Simulation summary

Task: estimate the BLYP result for rhombohedral LaIrH6 [No. 166].
Answer: ω_max(Γ) of the simulation cell 2069 cm⁻¹

Task: estimate the PET-OMat-S (machine-learned potential) result for rhombohedral Na2HgSnCl6 [No. 146] (remark: without LO-TO splitting).
Answer: highest Γ-point phonon frequency 218 cm⁻¹

Task: estimate the LDA result for orthorhombic C3Si [No. 51] (+4.5% biaxial strain parallel to (001), zero out-of-plane strain).
Answer: energy relative to the unstrained structure 64.24 meV per atom and average in-plane normal stress (+ tensile, − compressive) 26.27 GPa

Q: What does r2SCAN give for rhombohedral CaSbO3 [No. 148] (strained +1.5% in shear between [11-20] and [0001])?
A: The E_onset (α = 10 μm⁻¹) is 2.479 eV, the reflectance at 589 nm is 20.33 %, the n(589 nm) is 2.642, the optical extinction coefficient at a wavelength of 589 nm is 0.001, the n(193 nm) is 2.014 and the optical extinction coefficient at a wavelength of 193 nm is 1.071.

Task: estimate the WC result for hexagonal ScP (scandium monophosphide) [No. 194].
Answer: density of electronic states g(E) within roughly 0.2 eV on either side of the Fermi level 0.169 states/eV per atom and mean Fermi speed 4.815 10⁵ m/s

Task: estimate the MACE-MPA-0 (machine-learned potential) result for monoclinic Au5PS4Cl2 [No. 8] (remark: without LO-TO splitting).
Answer: highest Γ-point phonon frequency 502 cm⁻¹

Q: What does HISS give for triclinic CH3N3O2Se [No. 2] (biaxially strained by +1.6% in the (010) plane) (remark: doubtful)?
A: The average electron effective mass is 3.90 m₀.

Q: What does PET-OMAD-S (machine-learned potential) give for rhombohedral SrNbSb2 [No. 166]?
A: The E_f is -0.43 eV/atom.

Q: What does r2SCAN give for trigonal Mn6CAs2 [No. 162] (at 10 gigapascals) (remark: doubtful)?
A: The net spin moment is 2.08 μ_B/atom.

Q: What does HSE06 give for tetragonal Ag2FeCuP2O8 [No. 81] (remark: doubtful: it relaxed to a cell whose proportions differ from the given one's by over 8%)?
A: The E_f is -1.60 eV/atom.

Task: estimate the LAK result for tetragonal MnNi6Ga [No. 123] (under uniaxial strain of -1.6% in the [001] direction) (remark: doubtful).
Answer: volume 11.7 Å³/atom

Task: estimate the optPBE-vdW result for FeCoNi2 [I4/mmm] (+1.2% biaxial strain in the (001) plane).
Answer: net spin moment 1.41 μ_B/atom

Q: What does PBEsol give for Pd3In7 [Im-3m] (+2.4% uniaxial strain along [001])?
A: The computed band gap E_g is 0.00 eV.

Q: What does r2SCAN give for monoclinic Ca2N2Br [No. 15] (biaxially strained by +0.5% in the (010) plane)?
A: The volume is 18.2 Å³/atom.

Q: What does PBEsol give for AlAs (aluminium arsenide)?
A: The mean electronic dielectric constant ε_∞ is 9.516, the mean long-wavelength refractive index is 3.085 and the refractive index difference n_e − n_o is 0.000.
When AlAs (F-43m) is measured, the electronic permittivity is 8.5 and the refractive index is 3.2 (sphalerite, at 540 nm).

Q: What does MACE-MPA-0 (machine-learned potential) give for tetragonal ZrMnSb [No. 129] (remark: doubtful: it relaxed to a cell whose proportions differ from the given one's by over 8%)?
A: The wavenumber of the lowest-lying optical phonon at the Brillouin zone centre (negative if imaginary) is 78.37 cm⁻¹.

Task: estimate the MACE-MPA-0 (machine-learned potential) result for orthorhombic Mn3Bi [No. 63] (remark: without LO-TO splitting).
Answer: highest Γ-point phonon frequency 200 cm⁻¹

Q: What does r2SCAN give for monoclinic HfMoSn2S8 [No. 12]?
A: The shortest bond length from Hf to its first coordination sphere is 2.544 Å and the longest center-to-vertex distance in the Hf coordination polyhedron is 2.549 Å.

Q: What does PBEsol give for trigonal RbLiGeF6 [No. 149]?
A: The bulk elastic modulus is 30 GPa.

Task: estimate the PET-OMAD-S (machine-learned potential) result for Sn3SeTe2 [P-3m1].
Answer: volume 29.3 Å³/atom

Q: What does HSE06 give for cubic Ba2RuFeO6 [No. 225] (uniaxial ε_[111] = +1.5%, ε_⊥ = 0)?
A: The computed band gap E_g is 1.36 eV.

Task: estimate the SevenNet-0 (machine-learned potential) result for Ta2Ru4NiPt [P4/mmm] (remark: without LO-TO splitting).
Answer: highest Γ-point phonon frequency 204 cm⁻¹

Task: estimate the LDA result for wurtzite MgTe [P63mc] (-3% uniaxial strain along [11-20]).
Answer: computed direct gap E_g,dir 2.038 eV
In experiments on unstrained MgTe (β, wurtzite, P63mc), the band gap is 3.49 eV (direct).

Q: What does PBEsol give for anosovite-type tritantalum pentanitride (biaxially strained by +0.5% in the (100) plane)?
A: The hole effective mass (harmonic mean over directions) is 0.523 m₀, the energy relative to the unstrained structure is 0.644 meV per atom and the average in-plane normal stress (+ tensile, − compressive) is 1.757 GPa.

Task: estimate the r2SCAN result for Ga4Al4Sb5As3 [P3m1].
Answer: E_f -0.31 eV/atom

Task: estimate the MACE-MPA-0 (machine-learned potential) result for TaVSi6C8 [Pm] (+3% uniaxial strain along [100]).
Answer: energy relative to the unstrained structure 9.272 meV per atom and axial stress under uniaxial loading (tensile positive) 8.885 GPa

Q: What does PET-OMAD-S (machine-learned potential) give for VZrCN [R3m]?
A: The polycrystalline shear modulus in the Voigt-Reuss-Hill approximation is 155.5 GPa, the Hill-averaged Young's modulus is 387.2 GPa, the stiffness matrix element C11 is 446.2 GPa, the stiffness matrix element C12 is 149.8 GPa, the stiffness matrix element C13 is 162.7 GPa and the stiffness matrix element C33 is 432.8 GPa.

Task: estimate the mBJ result for BaZnO2 [P4/nmm].
Answer: computed direct gap E_g,dir 3.828 eV

Q: What does SevenNet-l3i5 (machine-learned potential) give for trigonal Cr2BiTe6 [No. 162] (remark: doubtful: it relaxed to a cell whose proportions differ from the given one's by over 8%)?
A: The volume is 30.3 Å³/atom.

Task: estimate the LAK result for tetragonal SnPtS4 [No. 115].
Answer: average electron effective mass 0.63 m₀

Task: estimate the PBEsol result for NbGe2 [I4/mmm] (+0.75% biaxial strain in the (001) plane).
Answer: density of electronic states g(E) within roughly 0.2 eV on either side of the Fermi level 0.316 states/eV per atom, mean Fermi speed 6.857 10⁵ m/s, energy relative to the unstrained structure 1.780 meV per atom and average in-plane normal stress (+ tensile, − compressive) 2.535 GPa

Q: What does r2SCAN give for orthorhombic PdGe3 [No. 59]?
A: The crystallographic density D_x is 7.691 g/cm^3, the avg. NN distance r_NN is 2.580 Å, the unit-cell edge length a is 3.220 Å, the unit cell dimension b is 5.383 Å, the c lattice constant is 8.081 Å and the d_avg (Ge site to first-shell neighbours) is 2.849 Å.